## Si dangling bond (backed by three N) with added O near the interface of SiO2 on Si3N4, distance from interface 1 into the amorphous Si3N4: 2.0 Å
HISS results
remark: one site in one model; the site was built around H, so may be tight; a lower structure may be missing; the defect moves or rebonds away from this site; not checked against measurements
E_b(O) at constant q = 0 (vs. free O atom, E_b > 0 means bound): 5.50 eV
E_b(O) at constant q = -1 (vs. free O atom, E_b > 0 means bound): 7.34 eV
E_b(O) at E_F = E_V of a-Si3N4 (vs. free O atom, E_b > 0 means bound): 3.98 eV
E_bind of O (isolated-atom reference, positive = stable against loss of the atom), E_F at mid-gap of amorphous Si3N4: 6.56 eV
binding energy of O relative to a free O atom (positive if bound), Fermi level at the CBM of amorphous Si3N4: 7.34 eV

## Si dangling bond (backed by one Ge, one O and one Si) with added O near the interface of HfO2/SiO2 on Si0.75Ge0.25(001) strained to Si, 0.6 Å into the Si0.75Ge0.25 from interface 1, its upper (001) face against SiO2
DFT-HSE06 results
remark: one site in one model; the site was built around H, so may be tight; a lower structure may be missing; not checked against measurements
E_b(O) at constant q = 0 (vs. free O atom, E_b > 0 means bound): 5.30 eV

## regular C-C bond with added O near the interface of SiO2 on the polar faces of 4H-SiC (model 4), at a depth of 1.1 Å in 4H-SiC, measured from interface 1 between its Si face (0001) and SiO2
DFT-r2SCAN results
remark: one site in one model; the defect moves or rebonds away from this site; the passivant doesn't stay bonded at the defect; includes a wider rearrangement of the stack; not checked against measurements
E_b(O) at constant q = +2 (vs. free O atom, E_b > 0 means bound): 6.06 eV
E_b(O) at constant q = +1 (vs. free O atom, E_b > 0 means bound): 6.12 eV

## SiO2 on Si(001), Si dangling bond (backed by three Si, a model of the Pb1 centre) with added O near the interface, 0.7 Å into the Si from interface 2
DFT-HSE06 results
remark: one site in one model; the site was built around H, so may be tight; a lower structure may be missing; not checked against measurements
E_b(O) at constant q = -1 (vs. free O atom, E_b > 0 means bound): 5.34 eV